Task: estimate the r2SCAN+rVV10 result for an unsupported slab model of β-Ga2O3(010) built from 10 cation layers of the C2/m crystal (indexed on a 12.2 × 3.0 × 5.8 Å cell, with 3 NH3 taken up on each face per 69 Å² cell) (remark: not checked against measurements).
Answer: surface stress along the cell's 5.81 Å edge (positive if tensile) 0.21 N/m, surface stress perpendicular to the cell's 5.81 Å edge (positive if tensile) -1.14 N/m and magnitude of the shear surface stress along the cell's 5.81 Å edge 0.49 N/m